Task: estimate the rev-vdW-DF2 result for adsorbed aniline on the bare (110) surface of tungsten (undissociated, 0.88 molecules/nm²).
Answer: shortest adsorbate–surface C–W distance 2.21 Å